With HSE06, we obtain for Rb2SCl4IBr [I4mm] a mass per unit volume of 3.194 g/cc, an average nearest-neighbor distance ⟨dNN⟩ of 2.677 angstrom, an a-axis lattice constant of 7.510 angstrom, a cell length c of 10.17 angstrom and an average Rb-site bond length (12 nearest neighbors) of 3.714 angstrom.
With r2SCAN, we obtain for Ru2Cu3 [I4/mmm] a mass per unit volume of 10.47 g/cc, an average nearest-neighbor distance ⟨dNN⟩ of 2.540 angstrom, an a-axis lattice constant of 2.540 angstrom, a cell length c of 19.30 angstrom and an average Cu-site bond length (14 nearest neighbors) of 2.738 angstrom.
With r2SCAN, we obtain for HfZnN2 [I4_1/amd] a mass per unit volume of 10.01 g/cc, an average nearest-neighbor distance ⟨dNN⟩ of 2.179 angstrom, an a-axis lattice constant of 4.342 angstrom, a cell length c of 9.576 angstrom and a smallest separation between any zinc atom and another atom of 2.179 angstrom.
Calculations on HfTa2Si2C5 [P3m1] with r2SCAN yield a mass per unit volume of 8.424 g/cc, an average nearest-neighbor distance ⟨dNN⟩ of 1.997 angstrom, an a-axis lattice constant of 3.289 angstrom, a cell length c of 13.82 angstrom and an average Hf-site bond length (4 nearest neighbors) of 2.116 angstrom.
In experiments on MgS (Fm-3m), the density is 2.66 g/cm³ (calculated from X-ray cell). Calculations on MgS [P63mc] (started as P63mc) with r2SCAN yield a mass per unit volume of 2.072 g/cc, an average nearest-neighbor distance ⟨dNN⟩ of 2.447 angstrom, an a-axis lattice constant of 4.004 angstrom, a cell length c of 19.52 angstrom and a smallest separation between any magnesium atom and another atom of 2.444 angstrom.
Calculations on ZrTiCN [R3m] with r2SCAN yield a mass per unit volume of 6.115 g/cc, an average nearest-neighbor distance ⟨dNN⟩ of 2.212 angstrom, an a-axis lattice constant of 3.168 angstrom, a cell length c of 15.48 angstrom and an average Ti-site bond length (6 nearest neighbors) of 2.194 angstrom.
With PBEsol, we obtain for Sc4Gd [I4/mmm] (remark: not the ground state) a mass per unit volume of 4.507 g/cc, an average nearest-neighbor distance ⟨dNN⟩ of 3.225 angstrom, an a-axis lattice constant of 3.284 angstrom, a cell length c of 23.03 angstrom and an average Gd-site bond length (12 nearest neighbors) of 3.333 angstrom.
With r2SCAN, we obtain for HfSSe [Pnma] a mass per unit volume of 7.510 g/cc, an a-axis lattice constant of 9.749 angstrom, a unit-cell parameter b of 3.888 angstrom, a cell length c of 6.756 angstrom and an average Hf-site bond length (7 nearest neighbors) of 2.674 angstrom.
With r2SCAN, we obtain for Cd3Mg2S2Te3 [Imm2] a mass per unit volume of 4.589 g/cc, an average nearest-neighbor distance ⟨dNN⟩ of 2.609 angstrom, an a-axis lattice constant of 4.415 angstrom, a unit-cell parameter b of 22.16 angstrom, a cell length c of 6.161 angstrom and an average Mg-site bond length (4 nearest neighbors) of 2.694 angstrom.
Calculations on Mn3Co [P63/mmc] with PBEsol yield a mass per unit volume of 9.152 g/cc, an average nearest-neighbor distance ⟨dNN⟩ of 2.398 angstrom, an a-axis lattice constant of 4.905 angstrom, a cell length c of 3.896 angstrom and an average Co-site bond length (12 nearest neighbors) of 2.442 angstrom.
With r2SCAN, we obtain for Sn2Ag4S2Te3Se [P1] a mass per unit volume of 5.651 g/cc, an average nearest-neighbor distance ⟨dNN⟩ of 2.582 angstrom, an a-axis lattice constant of 7.050 angstrom, a unit-cell parameter b of 7.509 angstrom, a cell length c of 7.591 angstrom and a mean Se–neighbor distance (4 nearest neighbors) of 2.643 angstrom.
In experiments on VYO4 (I41/amd), the density is 4.22 g/cm³ (298 K). Calculations on VYO4 [Cmcm] with r2SCAN yield a mass per unit volume of 3.784 g/cc, an average nearest-neighbor distance ⟨dNN⟩ of 1.794 angstrom, an a-axis lattice constant of 5.781 angstrom, a unit-cell parameter b of 8.639 angstrom, a cell length c of 7.165 angstrom and a smallest separation between any vanadium atom and another atom of 1.668 angstrom.
With r2SCAN, we obtain for ZnAu2LaSi [I-4m2] a mass per unit volume of 10.23 g/cc, an average nearest-neighbor distance ⟨dNN⟩ of 2.705 angstrom, an a-axis lattice constant of 4.395 angstrom, a cell length c of 10.53 angstrom and an average Si-site bond length (4 nearest neighbors) of 2.531 angstrom.
Calculations on ZnCd4Mg2Te7 [R3m] with r2SCAN yield a mass per unit volume of 5.104 g/cc, an average nearest-neighbor distance ⟨dNN⟩ of 2.781 angstrom, an a-axis lattice constant of 4.572 angstrom, a cell length c of 78.54 angstrom and an average Te-site bond length (4 nearest neighbors) of 2.803 angstrom.
Calculations on SrPbCu2As2 [P-3m1] with r2SCAN yield a mass per unit volume of 7.237 g/cc, an average nearest-neighbor distance ⟨dNN⟩ of 2.679 angstrom, an a-axis lattice constant of 4.194 angstrom, a cell length c of 8.611 angstrom and an average Pb-site bond length (12 nearest neighbors) of 3.213 angstrom.
With r2SCAN, we obtain for TaVMg2N4 [P2/m] a mass per unit volume of 6.978 g/cc, an average nearest-neighbor distance ⟨dNN⟩ of 2.126 angstrom, an a-axis lattice constant of 5.237 angstrom, a unit-cell parameter b of 3.031 angstrom, a cell length c of 5.350 angstrom and a ∠(a, c) of the conventional cell of 109.5 degrees.